Simulation summary

Compound & Symmetry & Case & Method & Remark & Result \\
\hline
β-phase Si3N4 (0001) surface with areal densities of 6.0 NH2/nm² and 6.0 NH/nm² & - & band of the rock of CH3 bonded to Si (the 3rd highest in wavenumber of 4 such; one mode per cell) at the reacting site after the step N-H* + SiMe3(NMe2) → N-SiMe2(NMe2)* + CH4, 1.5 nm² cell & r2SCAN+rVV10 & such values missed their lab check in r2SCAN+rVV10; the product may have lower forms & ω_harm 749 1/cm; ω_harm (D in place of H) 575 1/cm \\
amorphous TiO2 surface bearing 4.1 OH groups per nm² & - & reaction [C6H6N]* + MoCl5 → Cl* + [C6H6N]MoCl4 at a full inhibitor layer of aniline (bound by aniline + OH* → C6H6N* + H2O; 2.7 per nm²), less one molecule per cell,, 1.46 nm² cell, gas at 10 Pa & transition-state theory on HSE06-D3(BJ)//r2SCAN+rVV10 & not checked against measurements; from a constrained structure, not a true saddle; one patch of a glass that a learned potential made; the products lie above the transition state; with estimated vibrations & activation energy for reaction out of the adsorbed state from the Arrhenius equation at 400 °C 0.19 eV; log k (base 10, k in s⁻¹) for the surface reaction from the adsorbed state at 400 °C 11.8; log10 of the reactive sticking coefficient at 400 °C 0.0 \\
Ir & #225 & La_Ir at the (111) CTB & RPBE on r2SCAN geometries & not checked against measurements; the reference site may not be converged & ΔE_seg (site adjacent to the fault plane, nearest position, negative = segregation favored) -0.069 eV; segregation energy at the lowest-energy site near the fault (negative = bound) -0.189 eV \\
an isolated pair of neutral Mo and Te atoms & - & lowest electronic state found, spin-unrestricted & scalar-relativistic r2SCAN & - & ⟨S²⟩ at 1.4 Å 2.02; ⟨S²⟩ at 1.5 Å 1.01; ⟨S²⟩ at 1.6 Å 1.01; ⟨S²⟩ at 1.8 Å 6.04; ⟨S²⟩ at 2 Å 6.07; ⟨S²⟩ at 2.2 Å 6.15 \\
alpha-aluminum oxide & R3̄c, rhombohedral & bismuth substitutional on aluminum, chemical potentials referenced to the elemental phases & r2SCAN with HSE06 band edges & not checked against measurements & formation energy (EF = Eg/2) 9.11 eV; thermodynamically stable charge state at EF = E_VBM + Eg/2 0.00 e \\
polar o-Hf0.5Zr0.5O2 with 3.12% of the cations replaced by Ti & - & stress-free, one quasi-random Zr16Hf15TiO64 cell, uniform polarization reversal with the polar and spacer layers swapping roles & r2SCAN+rVV10 & not checked against measurements; another path to the same state is lower & activation barrier for ferroelectric switching 88.6 meV per formula unit \\
TiSi2 & #63 & V_Si, the 4c Si site whose nearest neighbor is Si at 2.38 Å & PBEsol + defect scattering theory & not checked against measurements & direction-averaged residual resistivity per atomic percent in the dilute limit 38.7 μΩ cm per at.% \\
fragmentation of adsorbed MoO2Cl2 into adsorbed MoO2Cl and one chlorine adatom on the Si-terminated (112) face of tetragonal MoSi2 with silicon predeposited at an areal density of 16.9 atoms/nm² & - & 1.24 nm² cell & RPBE//rev-vdW-DF2 & the layer has a lower arrangement that the search missed; the surface itself rearranges; counts from the reactant's rearranged layer & saddle-point energy with respect to the gaseous reactant -0.68 eV; difference in gas-referenced transition-state energy between the covered and clean surfaces (covered − clean) 0.52 eV \\
alpha-GaN & - & V_Ga, charge -2, spin 1/2, about Cs symmetry, nucleus: N with 3 Ga at 1.84 to 1.85 Å, 3.53 Å from the atom with the most spin, mean of 3 alike & r2SCAN on HSE06 geometries & in a test radical the isotropic part was over 25% off the all-electron value & isotropic ¹⁴N hfcc 3.39 MHz; axial part b of the ¹⁴N hyperfine interaction (A∥ = a_iso + 2b) 1.81 MHz \\
amorphous InGaZnO4 cooled from the melt at 270 K/ps & - & H atom (of a hydroxyl; nearest O at 0.978 and 1.86 Å; its O has Zn at 2.03 Å (which has 4 O), In at 2.21 Å (6 O), In at 2.62 Å (6 O)) at an O vacancy holding two H (charge +2; as one H on metal and a hydroxyl; the missing O was bonded to 1 In, 1 Ga and 2 Zn; nearest metals Ga at 1.8 Å, Zn at 2.1 Å, In at 2.3 Å, Zn at 2.5 Å and Zn at 3.3 Å) & LAK on r2SCAN geometries & such values missed their lab check, which had only other elements; a learned potential made the glass & ²H quadrupole coupling constant C_Q 0.255 MHz; electric-field-gradient (EFG) asymmetry η 0.06 \\
amorphous indium gallium zinc oxide (In:Ga:Zn = 2:1:2 in atomic ratio) with interstitial hydrogen & - & - & DD-PBE0 & a learned potential made the glass; leaves out levels buried in the valence band & SD over sites of the filled KS level of H, q = -1 0.22 eV \\
bare (111) face of copper & - & reaction Mo(NtBu)2(NMe2)2 → C12H29MoN4* + H* (by C-H scission; Mo(NtBu)2(NMe2)2 = bis(tert-butylimido)bis(dimethylamido)molybdenum), 1.48 nm² cell, gas at 10 Pa & transition-state theory on rev-vdW-DF2//r2SCAN+rVV10 & this method missed its lab check on sticking probabilities; assumes that the H is carried off; with estimated vibrations & common logarithm of the net per-site reaction rate in s⁻¹ at 150 °C, competition from other reactions ignored -2.4; common logarithm of the net per-site reaction rate in s⁻¹ at 250 °C, competition from other reactions ignored -2.9; common logarithm of the net per-site reaction rate in s⁻¹ at 350 °C, competition from other reactions ignored -3.2; common logarithm of the net per-site reaction rate in s⁻¹ at 450 °C, competition from other reactions ignored -3.4 \\
ZrSi2 & #63 & H_i & PBEsol + defect scattering theory & not checked against measurements & direction-averaged residual resistivity per atomic percent in the dilute limit 3.76 μΩ cm per at.% \\
gas-phase dissociative electron attachment e⁻ + InMe2(NSi2H6) → InMe2 + NSi2H6⁻ & - & - & PBE0-D3(BJ)//ωB97X-D3(BJ) & not checked against measurements & Eth (thermochemical, 0 K) 0.70 eV \\
the gas-phase reaction ZrCl3(NH2) → ZrCl2(NH2) + Cl & - & - & a collision-limit estimate on r2SCAN-D4//PBE0-D3(BJ) & not checked against measurements & upper-bound log10 k(p→∞) at 200 °C, with k in s⁻¹ -37.3; upper-bound log10 k(p→∞) at 300 °C, with k in s⁻¹ -28.0; upper-bound log10 k(p→∞) at 400 °C, with k in s⁻¹ -21.4 \\
Si–Ge bond cleavage in Si(GeH3)(OH)2-GeH3 (a cluster model of SiGe) by HF in aqueous solution & - & 3 further explicit waters, etchant at 1 mol/L, associative path & ωB97M-V/C-PCM//B3LYP-D4 & this method missed its lab check; ωB97M-V's barriers for Ge and SiGe are far above those from measured etch rates & effective activation Gibbs energy at 25 °C (maximum rise above the lowest preceding minimum, reactants included) 61.8 kJ mol⁻¹; log10 k (Eyring, per bond, k in s⁻¹, 25 °C, 1 M etchant) 2.0 \\
rutile GeO2 & #136 & H_i-Ga_Ge complex, charge 0, C1 symmetry & HSE06 at r2SCAN's lattice & - & d(H–O) at the defect 0.980 Å; H···O distance from the defect H atom to the nearest acceptor it points toward 1.962 Å \\
carbon–zinc neutral-atom pair in isolation & - & lowest electronic state found & scalar-relativistic r2SCAN & - & HOMO level at 0.125 Å separation -8.34 eV; HOMO level at 0.15 Å separation -7.95 eV; HOMO level at 0.2 Å separation -7.52 eV; HOMO level at 0.25 Å separation -7.50 eV; HOMO level at 0.3 Å separation -7.58 eV; HOMO level at 0.35 Å separation -7.61 eV \\
CaCu5-type SrCu5 & P6/mmm & r2SCAN structure & r2SCAN+SOC + Boltzmann transport with a constant relaxation time & the same calculation in r2SCAN missed its lab check on Hall coefficients for a constant mean free path; a component's sign depends on the scattering that is assumed & initial slope dρ_H/dB of the ordinary Hall resistivity for B ∥ a at 295 K (negative if electron-like) 0.192 ×10⁻¹⁰ m³/C; low-field ordinary RH (295 K, H ∥ c) -2.97 ×10⁻¹⁰ m³/C; orientation-averaged normal Hall coefficient at 295 K (low field, negative for n-type conduction) -0.862 ×10⁻¹⁰ m³/C \\
shorted MIM capacitor with a wurtzite GaN(0001) dielectric and Pt(111) electrodes & - & 8 cation planes thick, fcc Pt strained to fit the film, abrupt single-domain model & HSE06 band edges on the r2SCAN+rVV10 line-up & this method missed its lab check; in GaN, electron barriers came out too high and hole barriers too low & φBn at the interface where P points from the electrode into the film 1.78 eV; EC − EF at the interface that the polarisation points towards 1.89 eV; hole injection barrier at the electrode from which the polarization points away 1.47 eV; depth of the valence-band maximum below the electrode Fermi level (P toward the interface) 1.36 eV \\
sinoite (Si2N2O) & - & V_N-O_N complex, charge +1, spin 1/2, about C1 symmetry, nucleus: N with 3 Si at 1.71 to 1.74 Å, 4.7 Å from the atom with the most spin & DFT-HSE06 & this charge is never the stable one & isotropic ¹⁴N hfcc 13.6 MHz; axial part b of the ¹⁴N hyperfine interaction (A∥ = a_iso + 2b) 3.12 MHz; ¹⁴N nuclear quadrupole coupling constant -1.94 MHz; EFG asymmetry (Vxx − Vyy)/Vzz 0.18; net unpaired spin inside the atomic Voronoi polyhedron 0.058 electrons; PAW-sphere s spin population of the atom 0.005 electrons \\
vapor-phase conversion of CuCl into CuH(SiHCl2)Cl via SiH2Cl2 oxidative addition & - & - & transition-state theory with Eckart tunneling on PW6B95-D3(BJ)//ωB97X-D3(BJ) & the same calculation in ωB97M-V missed its lab check on rates; part of the path wasn't followed, so the barrier may be higher; needs a change of spin, so may be far slower; may be far slower at low pressure; a path in another spin may be far faster & log10 k_HPL (triplet pathway, T = 100 °C, k in cm³/molecule/s) -47.6; log10 k_HPL (triplet pathway, T = 200 °C, k in cm³/molecule/s) -40.3; log10 k_HPL (triplet pathway, T = 300 °C, k in cm³/molecule/s) -35.6; log10 k_HPL (triplet pathway, T = 400 °C, k in cm³/molecule/s) -32.3 \\
IrAl & #221 & freestanding 1.06-nm-thick (110)-oriented thin film, 5 atomic layers, with 7.9 N atoms/nm² adsorbed in an ordered layer on the top face & DFT-r2SCAN & this method missed its lab check on elements' work functions; the adsorbed layer is unstable against desorbing as molecules & WF (avg. of top and bottom faces) 5.53 eV \\
one Ti atom on a substrate-free GaSe single layer with an isolated Se vacancy in the uppermost Se plane & - & - & HSE06+rVV10 on r2SCAN+rVV10 geometries & not checked against measurements; may not be converged; leaving the opening costs more; a lower state that displaces an atom of the sheet isn't counted & Eb for penetration through the sheet, from the most stable site 1.99 eV \\
gaseous titanium tetrachloride (TiCl4) & - & Ti atom (bonded to 4 Cl), isolated molecule & r2SCAN+rVV10 & - & d(Ti–Cl) 2.17 Å \\
dimerized Si(100)-(2×1) surface saturated with one H atom per dimer atom & - & reaction Si-H* + HfCpCl3 → Si-HfCl3* + CpH (HfCpCl3 = trichloro(cyclopentadienyl)hafnium), 1.18 nm² cell & rev-vdW-DF2//r2SCAN+rVV10 & not checked against measurements & final-state energy with products adsorbed, relative to reactants at infinite separation 1.00 eV; reaction energy from the separated reactants to the separated products 1.36 eV; by-product desorption energy 0.36 eV \\
precursor complex in the gas-phase ligand metathesis of NbF5 with SiH2Cl2 giving NbClF4 and SiH2ClF & - & singlet & PW6B95-D3(BJ)//ωB97X-D3(BJ) & not checked against measurements & relative enthalpy ΔH at 298 K (isolated reactants taken as zero) -24.5 kJ mol⁻¹ \\
gaseous AlH2(iPr) & - & name: dihydrido(isopropyl)aluminium & ωB97M-V without VV10//ωB97X-D3(BJ) & - & electric dipole moment 0.72 D \\
Zr2Cu & C2/m & r2SCAN structure, axes b < c < a & LAK + Boltzmann transport with a constant relaxation time & the same calculation in r2SCAN missed its lab check on Hall coefficients for a constant mean free path; the mean Hall coefficient's sign depends on the scattering that is assumed & orientation-averaged normal Hall coefficient at 295 K (low field, negative for n-type conduction) -2.29 ×10⁻¹⁰ m³/C \\
gas-phase reaction ZrMe2 → ZrMe + Me & - & - & a collision-limit estimate on ωB97M(2)//PBE0-D3(BJ) & not checked against measurements; a ground state's spin is unsure & upper-bound log10 k(p→∞) at 200 °C, with k in s⁻¹ -14.9; upper-bound log10 k(p→∞) at 300 °C, with k in s⁻¹ -9.4; upper-bound log10 k(p→∞) at 400 °C, with k in s⁻¹ -5.5 \\
gas-phase dissociative electron attachment e⁻ + SeCl(OiPr) → SeCl⁻ + OiPr & - & - & CCSD(T)//ωB97X-D3(BJ) & not checked against measurements & Eth (thermochemical, 0 K) 0.07 eV \\
gas-phase reaction Al(CH3CH(CH3)O)(CH3)2 + SiH3OH → Al(CH3CH(CH3)O)(OSiH3)(CH3) + CH4 & - & second reactant: a molecular model of a lone silanol, in its smallest model; surface modeled: silica & PBE0-D3(BJ)//ωB97X-D3(BJ) & not checked against measurements & reaction enthalpy ΔHr (298 K) -162.2 kJ mol⁻¹ \\